formula, system, method, remark, result
"free-standing HfO2 slab (parent phase: polar orthorhombic Pca21, orientation: (110), cation layers: 8)", "polar axis c, with 3 × (O replaced by 2 F) on each face per 36 Å² cell", LDA on r2SCAN+rVV10 geometries, not checked against measurements; it may have no barrier to the lower form; only metastable, "surface formation energy (mean of both faces, relative to the crystal and free HF and H2O at 0 K) -0.98 J/m^2; energy with respect to the bulk monoclinic (P21/c) phase and isolated HF and H2O molecules at 0 K -230.6 meV per cation; formation energy of the F-substituted slab from the clean slab and HF with loss of H2O, per O replaced by 2 F (negative if favourable) -2.166 eV; magnitude of the vacuum-level offset between the two faces 0.00 eV"
a free-standing (-111) film of 5 cation layers cut from monoclinic (P21/c) Hf0.5Zr0.5O2, "Hf and Zr in alternate planes, with 1 HF taken up on each face per 44 Å² cell", r2SCAN on r2SCAN+rVV10 geometries, not checked against measurements, "surface formation energy (mean of both faces, relative to the crystal and free HF at 0 K) 0.46 J/m^2; total energy referenced to the bulk monoclinic (P21/c) crystal and isolated HF molecules at T = 0 K 126.6 meV per cation; reaction energy per HF taken up by the bare film (negative if exothermic) -2.017 eV"
"free-standing ZrO2 slab (parent phase: polar orthorhombic Pca21, orientation: (100), cation layers: 4)", "polar axis c, with 2 H2O taken up on each face per 26 Å² cell", one-shot HSE06 on r2SCAN+rVV10 orbitals and geometries, the same calculation in r2SCAN+rVV10 missed its lab check, "surface formation energy (mean of both faces, relative to the crystal and free H2O at 0 K) -0.01 J/m^2; reaction energy per H2O taken up by the bare film (negative if exothermic) -1.416 eV"